crystal  space group  case  method  volume [A^3/atom]
S2Se2Te2Zr3  P3m1, No. 156  P3m1 order with 17% unlike pairs  r2SCAN+D3(BJ)  26.3
XeC2O4F2  C2/m  -  r2SCAN+D3(BJ)  17.2
magnesium mercury zinc selenide (Mg3HgZn4Se8)  P3m1, No. 156  -  PBEsol  24.6
SSe7Sn3Ta  P3m1, No. 156  -  LDA  23.3